Task: estimate the PBE+D3(BJ) result for Zr₅AsPTe₄ [R3m] (+2% equibiaxial strain in (0001)).
Answer: electronic DOS in a window of about ±0.4 eV centered on the Fermi energy 0.374 states/eV per atom, strain-induced change in total energy 7.588 meV/atom and average in-plane stress (tensile positive) 2.575 GPa

Task: estimate the DFT (PBEsol) result for Nb₂HfN₃ [C2/m].
Answer: electronic DOS in a window of about ±0.4 eV centered on the Fermi energy 0.377 states/eV per atom

Task: estimate the DFT (r2SCAN) result for CuInI₄ [R3̄m].
Answer: electronic DOS in a window of about ±0.4 eV centered on the Fermi energy 0.759 states/eV per atom

Task: estimate the optB86b-vdW result for Ni5Ge3 [C2/c] (-3% biaxial strain in the (100) plane).
Answer: electronic DOS in a window of about ±0.4 eV centered on the Fermi energy 0.514 states/eV per atom

Task: estimate the DFT (PBEsol) result for Al₃NSb₂ [P3m1].
Answer: electronic DOS in a window of about ±0.4 eV centered on the Fermi energy 0.135 states/eV per atom

Q: What does DFT (PBEsol) give for CoNi₇Ge₄Si₄ [Pm] (biaxially strained by +2% in the (010) plane, cell otherwise fixed)?
A: The electronic DOS in a window of about ±0.4 eV centered on the Fermi energy is 0.319 states/eV per atom, the strain-induced change in total energy is 10.09 meV/atom and the average in-plane stress (tensile positive) is 6.257 GPa.

Task: estimate the DFT-LDA result for Pb₃P₂As₄I₄ [P3m1] (remark: doubtful).
Answer: electronic DOS in a window of about ±0.4 eV centered on the Fermi energy 0.549 states/eV per atom

Task: estimate the rev-vdW-DF2 result for TaNbN2 [P-6] (remark: doubtful).
Answer: electronic DOS in a window of about ±0.4 eV centered on the Fermi energy 0.133 states/eV per atom

Task: estimate the DFT (r2SCAN) result for HfMn₃Fe₃SiGe₅ [P2] (-1.6% equibiaxial strain in (100)).
Answer: electronic DOS in a window of about ±0.4 eV centered on the Fermi energy 0.491 states/eV per atom, spin polarization near the Fermi level -1.56 % and largest single-site spin moment (m_max) 2.538 μ_B

Q: What does rSCAN give for HfCrSb₂ [P3̄m1] (biaxially strained by +2% in the (0001) plane, cell otherwise fixed)?
A: The electronic DOS in a window of about ±0.4 eV centered on the Fermi energy is 0.528 states/eV per atom and the largest single-site spin moment (m_max) is 3.353 μ_B.

Q: What does AM05 give for SnGe5Si2 [P3m1] (P3m1 order with 20% unlike pairs)?
A: The electronic DOS in a window of about ±0.4 eV centered on the Fermi energy is 0.109 states/eV per atom.

Q: What does revTPSS give for TiTa2NbCo8 [P3m1]?
A: The electronic DOS in a window of about ±0.4 eV centered on the Fermi energy is 1.361 states/eV per atom, the spin polarization near the Fermi level is -11.58 % and the largest single-site spin moment (m_max) is 0.913 μ_B.

Q: What does GFN1-xTB (tight binding) give for NbW₂MoSe₈ [Pmm2] (+3% uniaxial strain parallel to [001])?
A: The electronic DOS in a window of about ±0.4 eV centered on the Fermi energy is 0.302 states/eV per atom, the strain-induced change in total energy is 6.939 meV/atom and the applied uniaxial stress (σ > 0 for tension) is 3.791 GPa.

Q: What does DFT (PBEsol) give for Fe₂OS [C2/m]?
A: The electronic DOS in a window of about ±0.4 eV centered on the Fermi energy is 0.506 states/eV per atom and the largest single-site spin moment (m_max) is 3.029 μ_B.

Q: What does DFT (r2SCAN) give for a 2D slab of CuO?
A: The electronic DOS in a window of about ±0.4 eV centered on the Fermi energy is 0.447 states/eV per atom.

Q: What does DFT (PBEsol) give for spinel CuRh4FeS8 [F-43m]?
A: The electronic DOS in a window of about ±0.4 eV centered on the Fermi energy is 0.474 states/eV per atom, the spin polarization near the Fermi level is -6.64 % and the largest single-site spin moment (m_max) is 2.664 μ_B.

Q: What does DFT (PBEsol) give for HfTi2TaO8 [Cmmm] (remark: doubtful)?
A: The electronic DOS in a window of about ±0.4 eV centered on the Fermi energy is 0.343 states/eV per atom and the spin polarization near the Fermi level is 53.88 %.

Task: estimate the DFT (PBEsol) result for ZrTa₇C₈ [P2/m] (at p = 5 GPa).
Answer: electronic DOS in a window of about ±0.4 eV centered on the Fermi energy 0.307 states/eV per atom

Task: estimate the DFT (PBEsol) result for Ti₃W₃C₅ [Cm].
Answer: electronic DOS in a window of about ±0.4 eV centered on the Fermi energy 0.358 states/eV per atom

Task: estimate the DFT-LDA result for Mn₃PtTe₄ [C2/m] (FM).
Answer: electronic DOS in a window of about ±0.4 eV centered on the Fermi energy 0.838 states/eV per atom, spin polarization near the Fermi level -29.64 % and largest single-site spin moment (m_max) 3.510 μ_B

Q: What does DFT (PBE) give for Pt₃Ni₄ [C2/m] (FM)?
A: The electronic DOS in a window of about ±0.4 eV centered on the Fermi energy is 1.470 states/eV per atom, the spin polarization near the Fermi level is -53.01 % and the largest single-site spin moment (m_max) is 0.761 μ_B.

Task: estimate the rSCAN result for W2MoReS8 [P-6m2] (at 2 GPa).
Answer: electronic DOS in a window of about ±0.4 eV centered on the Fermi energy 0.275 states/eV per atom

Q: What does DFT (r2SCAN) give for Fe₃Pt₃PdNi₅ [Pm] (+1.5% uniaxial strain parallel to [100])?
A: The electronic DOS in a window of about ±0.4 eV centered on the Fermi energy is 0.649 states/eV per atom, the spin polarization near the Fermi level is -53.90 % and the largest single-site spin moment (m_max) is 3.382 μ_B.

Task: estimate the DFT (PBE) result for LaSb₂ [Cmce] (+1.2% equibiaxial strain in (001)) (remark: doubtful).
Answer: electronic DOS in a window of about ±0.4 eV centered on the Fermi energy 0.403 states/eV per atom